First-principles data

| compound | space group | case | method | volume [Å³/atom] |
|---|---|---|---|---|
| BaScAuTe3 | Cmcm, orthorhombic | -2.4% isotropic strain within the (001) plane | HSE06 | 29.4 |
| Ge3STe2 | Cm | - | HISS | 25.9 |